1. β-CsCl(110), film thickness 12.2 Å: MS2 theoretical E_gap 4.81 eV; vs expt.: bulk CsCl (Pm-3m): band gap 8.3 eV
2. BaS (space group P63/mmc), (11-20) surface, 10.9 Å film: HSE06@PBE conduction band minimum below the vacuum level 1.85 eV; vs expt.: BaS (cubic, Fm-3m): electron affinity 0.84 eV (800 K)
3. Nb2SSe3 (space group No. 156), P-for-S substitution, sublattice concentration 1/4: MACE-MPA-0 (machine-learned potential) (remark: doubtful: it includes the strain energy of another functional's geometry) substitution energy 1.95 eV
4. indium aluminum antimonide InAl2Sb3 (space group No. 1), Ge-for-Al substitution (site 4 of 4), sublattice concentration 1/8: r2SCAN a 4.466 Å, b lattice parameter 7.750 Å, unit cell dimension c 11.77 Å, ⟨dNN⟩ (dopant site, 4-fold coordination) 2.753 Å, relative variation of the volume per atom 0.712 %
5. P2Se3 (space group No. 12): PBE+D3(BJ) bulk modulus B0 31 GPa
6. barium titanium oxide BaTiO3 (space group No. 35), vanadium-for-Ti substitution, doped at 1 in 6, biaxially strained by +3% in the (110) plane: PBE a 5.567 Å, b lattice parameter 5.821 Å, unit cell dimension c 4.354 Å, ⟨dNN⟩ at the dopant site 1.705 Å, relative variation of the volume per atom -0.171 %
7. niobium tungsten selenide NbWSe4 (space group No. 187), Sc-for-W substitution, sublattice concentration 1/4: PBEsol (remark: doubtful) near-Fermi-level density of states (DOS, window half-width ≈ 0.4 eV) 0.640 states/eV per atom
8. Ga5P2As3(100) (space group No. 44), film thickness 7.9 Å: PBEsol nearest-neighbor distance averaged over all atoms 2.367 Å, geometric slab thickness excluding atomic radii 6.535 Å, smallest interatomic separation 2.325 Å
9. CdHgAsI(11-20) (space group No. 160), film thickness 8.9 Å: vdW-DF-cx theoretical E_gap 1.39 eV
10. yttrium lutetium fluoride YLuF6 (space group No. 10), neutral Y vacancy, 32-site supercell: PBEsol average outward displacement of the defect's nearest neighbors 0.343 Å, largest atomic shift in the host crystal 1.726 Å
11. tantalum oxide Ta2O5 (space group No. 59), N-for-O substitution (site 2 of 3), 5% N doping: PBEsol a 3.846 Å, b lattice parameter 13.03 Å, unit cell dimension c 3.880 Å, ⟨dNN⟩ (dopant site, 2-fold coordination) 1.975 Å, relative variation of the volume per atom 0.490 %
12. magnesium zinc sulfide MgZn4S5 (space group No. 82), (100) surface, film thickness 8.6 Å: r2SCAN+rVV10 conduction band minimum below the vacuum level 4.12 eV